DFT results

formula & symmetry & case & functional & remark & result \\
\hline
La2FeO4 & Fmmm & - & hybrid DFT (HSE06) & - & net moment 0.57 μB/atom \\
Ba$_{2}$MgNRu & P4/mmm & - & DFT-PBEsol & - & volume 25.2 Å³/atom \\
Fe6Co & R-3m & - & BEEF-vdW & doubtful: it includes the strain energy of another functional's geometry & energy of formation -0.01 eV/atom \\
Bi$_{3}$S$_{2}$SbTe$_{4}$ & R3m & -3.6% biaxial strain in (0001), no Poisson relaxation & HSE06+D3 & - & computed band gap 0.89 eV \\